Computed values

| Crystal | Space group | Case | Method | Remark | Result |
|---|---|---|---|---|---|
| acetylacetone (enol) adsorbed on bare zinc-blende ZnS(110) | - | molecular adsorption, coverage 0.82 nm⁻² | RPBE-D3//r²SCAN+rVV10 | the same calculation in r2SCAN+rVV10 missed its lab check | adsorbate binding energy E_b (more negative = stronger binding) -0.78 eV |
| hydroxylated monoclinic HfO2(001) surface (7.6 bridging OH/nm²) | - | surface O atom (bonded to 2 Hf; accepting an H bond from O; 0.7 Å below the adsorbate-free surface's top heavy atom) beside reacted HBr (split into Br (on Hf) and H (on O)), 0.95 nm⁻² coverage | PBEsol ΔSCF on r²SCAN+rVV10 geometries | its lab check passed, but had no case like this; other products may be lower | binding energy E_b of the oxygen 1s level with respect to the vacuum level of the surface without adsorbates (calibrated to one measured line) 534.85 eV; O 1s CLS relative to the substrate component -0.55 eV |
| CuPd | Pm-3m, cubic | sheared along [1-11] on (110), cell otherwise free to relax | r²SCAN | past the first instability in r2SCAN | ΔV/V_0 at shear strain γ = 7% 0.1 %; ΔV/V_0 at shear strain γ = 7.9% 0.1 %; ΔV/V_0 at shear strain γ = 8.8% 0.1 %; ΔV/V_0 at shear strain γ = 10.5% 0.2 %; ΔV/V_0 at shear strain γ = 11.4% 0.2 %; ΔV/V_0 at shear strain γ = 11.8% 0.2 % |
| a-InGaO (In:Ga = 3:1) | - | O atom (bonded to 4 In; 2.98 Å from the defect) at interstitial H (charge +1; as a hydroxyl; nearest metals Ga at 2.5 Å, In at 2.6 Å, In at 2.9 Å, In at 3.0 Å and In at 3.1 Å) | r²SCAN | not checked against measurements; a learned potential made the glass; without the cell's charged background, about 0.2 eV higher per unit of positive charge; with the core hole its sign may differ | ΔE_B(O 1s, initial state) with respect to the pristine-film O average 0.44 eV; ΔE_B(O 1s, initial state) with respect to the same site in the defect-free cell 0.08 eV |
| monoclinic gallium oxide | - | Li–Ti defect pair (Li_Ga–Ti_Ga), charge 0, spin 1/2, on the Ga site with 4 O at a mean 1.84 Å and the Ga site with 6 O at a mean 2.00 Å, about C1 symmetry, nucleus: Ga with 6 O at 1.92 to 2.08 Å, 2.01 Å from the atom with the most spin | PBEsol on HSE06 geometries | the isotropic part lacks core polarization | isotropic hyperfine parameter a(⁶⁹Ga) -56.1 MHz; dipolar hyperfine coupling T(⁶⁹Ga) (A∥ = A_iso + 2T) -0.44 MHz |
| Mn substituting for Al at the coincidence interface of Al-terminated θ-CuAl2(001) with two sheets of graphene | - | one solute atom per 1.08 nm², matched at 3:20 surface cells, rotated by 15°, graphene strained by 3.5% and -0.4% | r²SCAN+rVV10 | not checked against measurements; an idealized interface, with no sites tried inside the graphene | solute binding energy at the most stable site relative to a substitutional site in bulk CuAl2, negative if bound 0.04 eV |
| α-cristobalite SiO2(101) with 4.9 NH2 per nm² | - | band of the N-H stretch of weakly hydrogen-bonded NH2 bonded to Hf and Si (one mode per cell) at the reacting site after the step N-H* + HfCl4 → N-HfCl3* + HCl, 1.6 nm² cell | r²SCAN+rVV10 | one of several forms of this termination; the product may have lower forms | d_avg of the bonds involved in the stretching mode 1.023 Å; Cartesian interatomic force constant along the bond 38.2 eV/Å²; hydrogen-bonding distance r(H···N) 2.52 Å |
| clean Ir(100) surface after uptake of 20.4 O atoms/nm² | - | A = 1.18 nm² per surface cell | RPBE//r²SCAN+rVV10 | a rebuilt layer, which a real surface needn't reach; r2SCAN+rVV10 missed its lab check on level shifts; r2SCAN+rVV10's magnetism here may be an artefact; this coverage is unstable against its neighbours, or a lower structure was missed | electron work function 6.49 eV; modification-induced work function change, ΔΦ 1.09 eV |
| Ge (germanium) | Fd-3m, cubic | interstitial Ag at the perfect screw dislocation, Burgers vector 1/2⟨110⟩, line along ⟨110⟩, core structure: glide set, reconstructed with a double period, one defect per 16.1 Å of line | HSE06 on r²SCAN geometries | the same calculation in r2SCAN missed its lab check in Si; the clean core has a lower form, which was corrected for; an electronic state is unsure | segregation energy to the dislocation for charge state +1, sign chosen so that positive means attraction 1.27 eV |
| F-for-S substitution in suspended single-layer GeS with puckered (phosphorene-like) structure | - | - | r²SCAN+rVV10 | - | stable defect charge q (E_F = midgap) 0.00 e |
| gaseous ReO2(OH) | - | name: hydroxodioxorhenium | G0W0@ωB97X-D3(BJ)//ωB97X-D3(BJ) | not checked against measurements | binding energy of occupied level 7, counted from the highest, with levels of like energy grouped 14.7 eV; binding energy of occupied level 8, counted from the highest, with levels of like energy grouped 15.2 eV; binding energy of occupied level 9, counted from the highest, with levels of like energy grouped 15.9 eV; binding energy of occupied level 10, counted from the highest, with levels of like energy grouped 19.5 eV; binding energy of occupied level 11, counted from the highest, with levels of like energy grouped 29.0 eV; binding energy of occupied level 12, counted from the highest, with levels of like energy grouped 29.6 eV |
| Co | Fm-3m | Br trapped at a vacancy, ferromagnetic, Br next to 12 Co | RPBE | rough, from a coarse k-mesh | relaxation volume 8.4 Å^3 |
| cleavage of the W–O bond by H3PO4 in water for the WO2(OH)-OWO2OH cluster model of WO3 | - | no extra explicit waters, [etchant] = 1 mol/L, route where the incoming group first coordinates the metal | PBE0-D3(BJ)/SMD//B3LYP-D4 | this method missed its lab check; the change with temperature is unreliable; rough, as its top isn't a saddle; the metal has fewer neighbors than in many solids, so may react far more easily than its film; the metal may hold too few waters; ωB97M-V's barriers on metals are below measured ones; forms with a further bridge, which can be much lower, were left out | log10 of the reaction rate per bond in 1/s from the Eyring equation at 80 °C with 1 M etchant 9.0; log10 of the reaction rate per bond in 1/s from the Eyring equation at 160 °C with 1 M etchant 9.2 |
| CrF3(01-12) surface at its five-coordinated site | - | reaction Cr* + F* + Sn(acac)2(g) → Cr(acac)* + SnF(acac)(g) at a top Cr atom (originally bonded to 5 F), A = 1.27 nm² per surface cell | HSE06-D3(BJ)//r²SCAN+rVV10 | not checked against measurements | reaction energy of the ligand's uptake -1.39 eV |
| ZnO (wurtzite), Li content 8.33% and Al content 8.33% of cation sites | - | 0 GPa, one Zn40Li4Al4O48 quasirandom supercell, spatially uniform +P to −P switching through P6_3/mmc | r²SCAN+rVV10 | this method missed its lab check; real films switch at far lower fields | E_c,int from the path's maximum slope, forward direction 14.5 MV/cm; backward intrinsic coercive field (maximum-slope estimate from the switching path) 14.0 MV/cm |
| 4H-silicon carbide | - | Be–P defect pair (Be_Si–P_C), minimum-energy configuration at every charge state | HSEsol | not checked against measurements | relaxation volume in charge state 0 7.6 Å^3; biaxial strain coefficient of the formation energy, (001) plane, tensile strain positive, charge state q = 0 -162 meV/%; strain derivative of the defect formation energy for uniaxial stress along [100] (tensile strain positive), charge state 0, minimum over defect orientations -118 meV/%; rate of change of the formation energy with uniaxial-stress tensile strain along [100], q = 0, highest value over orientations -37 meV/% |